First-principles data

a collision-limit estimate on CCSD(T)//PBE0-D3(BJ) gives the gas-phase reaction NbF4(NH2) → NbF4 + NH2 (remark: not checked against measurements) a log₁₀ of the upper-bound high-pressure-limit rate coefficient in s⁻¹ at 200 °C of -19.4, a log₁₀ of the upper-bound high-pressure-limit rate coefficient in s⁻¹ at 300 °C of -12.8 and a log₁₀ of the upper-bound high-pressure-limit rate coefficient in s⁻¹ at 400 °C of -8.1. a collision-limit estimate on PBE0-D3(BJ) gives the gas-phase reaction MoO2(OH)2 → MoO2(OH) + OH (remark: not checked against measurements) a log₁₀ of the upper-bound high-pressure-limit rate coefficient in s⁻¹ at 200 °C of -30.3, a log₁₀ of the upper-bound high-pressure-limit rate coefficient in s⁻¹ at 300 °C of -21.8 and a log₁₀ of the upper-bound high-pressure-limit rate coefficient in s⁻¹ at 400 °C of -15.8. a collision-limit estimate on PBE0-D3(BJ) gives the gas-phase reaction Ir(EtCp)(CO)2 → Ir(CO)2 + EtCp (remark: not checked against measurements; spin-orbit coupling is treated only roughly) a log₁₀ of the upper-bound high-pressure-limit rate coefficient in s⁻¹ at 200 °C of -23.5, a log₁₀ of the upper-bound high-pressure-limit rate coefficient in s⁻¹ at 300 °C of -16.0 and a log₁₀ of the upper-bound high-pressure-limit rate coefficient in s⁻¹ at 400 °C of -10.7. a collision-limit estimate on PBE0-D3(BJ) gives the gas-phase reaction SbMe2(NEt2) → SbMe2 + NEt2 (remark: not checked against measurements) a log₁₀ of the upper-bound high-pressure-limit rate coefficient in s⁻¹ at 200 °C of -3.1, a log₁₀ of the upper-bound high-pressure-limit rate coefficient in s⁻¹ at 300 °C of 0.8 and a log₁₀ of the upper-bound high-pressure-limit rate coefficient in s⁻¹ at 400 °C of 3.5. a collision-limit estimate on PBE0-D3(BJ) gives the gas-phase reaction Al(NH2)3 → Al(NH2)2 + NH2 (remark: not checked against measurements; a structure keeps a stray imaginary mode) a log₁₀ of the upper-bound high-pressure-limit rate coefficient in s⁻¹ at 200 °C of -28.7, a log₁₀ of the upper-bound high-pressure-limit rate coefficient in s⁻¹ at 300 °C of -20.5 and a log₁₀ of the upper-bound high-pressure-limit rate coefficient in s⁻¹ at 400 °C of -14.7. a collision-limit estimate on PBE0-D3(BJ) predicts that the gas-phase reaction GaCl2(iPr-amd) → GaCl2 + iPr-amd (iPr-amd: N,N'-diisopropylacetamidinato) (remark: not checked against measurements) has a log₁₀ of the upper-bound high-pressure-limit rate coefficient in s⁻¹ at 200 °C of -24.0, a log₁₀ of the upper-bound high-pressure-limit rate coefficient in s⁻¹ at 300 °C of -16.2 and a log₁₀ of the upper-bound high-pressure-limit rate coefficient in s⁻¹ at 400 °C of -10.7. a collision-limit estimate on r2SCAN-D4//PBE0-D3(BJ) gives the gas-phase reaction Ti(NMe2)2(OH)2 → Ti(NMe2)(OH)2 + NMe2 (remark: not checked against measurements) a log₁₀ of the upper-bound high-pressure-limit rate coefficient in s⁻¹ at 200 °C of -13.6, a log₁₀ of the upper-bound high-pressure-limit rate coefficient in s⁻¹ at 300 °C of -7.9 and a log₁₀ of the upper-bound high-pressure-limit rate coefficient in s⁻¹ at 400 °C of -3.8. a collision-limit estimate on ωB97M-V//PBE0-D3(BJ) gives the gas-phase reaction Sn(NHMe)4 → Sn(NHMe)3 + NHMe (remark: not checked against measurements) a log₁₀ of the upper-bound high-pressure-limit rate coefficient in s⁻¹ at 200 °C of -10.1, a log₁₀ of the upper-bound high-pressure-limit rate coefficient in s⁻¹ at 300 °C of -4.9 and a log₁₀ of the upper-bound high-pressure-limit rate coefficient in s⁻¹ at 400 °C of -1.3. a collision-limit estimate on ωB97M-V//PBE0-D3(BJ) gives the gas-phase reaction SiF3Cl → SiF2Cl + F (remark: not checked against measurements) a log₁₀ of the upper-bound high-pressure-limit rate coefficient in s⁻¹ at 200 °C of -55.9, a log₁₀ of the upper-bound high-pressure-limit rate coefficient in s⁻¹ at 300 °C of -43.0 and a log₁₀ of the upper-bound high-pressure-limit rate coefficient in s⁻¹ at 400 °C of -33.9. a collision-limit estimate on ωB97M(2)//PBE0-D3(BJ) predicts that the gas-phase reaction Sr(OtBu)2 → Sr(OtBu) + OtBu (remark: not checked against measurements) has a log₁₀ of the upper-bound high-pressure-limit rate coefficient in s⁻¹ at 200 °C of -24.3, a log₁₀ of the upper-bound high-pressure-limit rate coefficient in s⁻¹ at 300 °C of -16.9 and a log₁₀ of the upper-bound high-pressure-limit rate coefficient in s⁻¹ at 400 °C of -11.7. a collision-limit estimate on CCSD(T)//PBE0-D3(BJ) predicts that the gas-phase reaction ScCp3 → ScCp2 + Cp (remark: not checked against measurements) has a log₁₀ of the upper-bound high-pressure-limit rate coefficient in s⁻¹ at 200 °C of -13.3, a log₁₀ of the upper-bound high-pressure-limit rate coefficient in s⁻¹ at 300 °C of -7.3 and a log₁₀ of the upper-bound high-pressure-limit rate coefficient in s⁻¹ at 400 °C of -3.1. a collision-limit estimate on PBE0-D3(BJ) gives the gas-phase reaction Ti(nBu)(NMe2)3 → Ti(NMe2)3 + nBu (remark: not checked against measurements) a log₁₀ of the upper-bound high-pressure-limit rate coefficient in s⁻¹ at 200 °C of -6.6, a log₁₀ of the upper-bound high-pressure-limit rate coefficient in s⁻¹ at 300 °C of -1.9 and a log₁₀ of the upper-bound high-pressure-limit rate coefficient in s⁻¹ at 400 °C of 1.4. a collision-limit estimate on ωB97M(2)//PBE0-D3(BJ) predicts that the gas-phase reaction W(CO)5(NCMe) → W(CO)4(NCMe) + CO (NCMe: acetonitrile) (remark: not checked against measurements) has a log₁₀ of the upper-bound high-pressure-limit rate coefficient in s⁻¹ at 200 °C of -0.6, a log₁₀ of the upper-bound high-pressure-limit rate coefficient in s⁻¹ at 300 °C of 2.8 and a log₁₀ of the upper-bound high-pressure-limit rate coefficient in s⁻¹ at 400 °C of 5.3. a collision-limit estimate on ωB97M-V//PBE0-D3(BJ) gives the gas-phase reaction Hf(nPr)Cl3 → HfCl3 + nPr (remark: not checked against measurements) a log₁₀ of the upper-bound high-pressure-limit rate coefficient in s⁻¹ at 200 °C of -14.5, a log₁₀ of the upper-bound high-pressure-limit rate coefficient in s⁻¹ at 300 °C of -8.6 and a log₁₀ of the upper-bound high-pressure-limit rate coefficient in s⁻¹ at 400 °C of -4.4. a collision-limit estimate on ωB97M-V//PBE0-D3(BJ) gives the gas-phase reaction SiHMe(OEt)2 → SiH(OEt)2 + Me (remark: not checked against measurements) a log₁₀ of the upper-bound high-pressure-limit rate coefficient in s⁻¹ at 200 °C of -25.9, a log₁₀ of the upper-bound high-pressure-limit rate coefficient in s⁻¹ at 300 °C of -18.1 and a log₁₀ of the upper-bound high-pressure-limit rate coefficient in s⁻¹ at 400 °C of -12.6. a collision-limit estimate on r2SCAN-D4//PBE0-D3(BJ) gives the gas-phase reaction ZnCl(SH) → ZnCl + SH (remark: not checked against measurements) a log₁₀ of the upper-bound high-pressure-limit rate coefficient in s⁻¹ at 200 °C of -20.7, a log₁₀ of the upper-bound high-pressure-limit rate coefficient in s⁻¹ at 300 °C of -14.1 and a log₁₀ of the upper-bound high-pressure-limit rate coefficient in s⁻¹ at 400 °C of -9.5.